First-principles data

Within DFT (PBEsol), VRbBr6 (F-43m) is found to have a volume of 33.0 Å³ per atom. NiPt2Pd3Fe2 (Amm2) (under uniaxial strain of -1.5% in the [010] direction) was studied in MACE-MPA-0 (machine-learned potential), where its volume equals 14.1 Å³ per atom. Within DFT (PBEsol), Ni4Co3 (I4/mmm) (under uniaxial strain of +1.6% in the [001] direction) is found to have a volume of 10.4 Å³ per atom. Within DFT (r2SCAN), IrRu4V5 (P4/mmm) is found to have a volume of 13.5 Å³ per atom.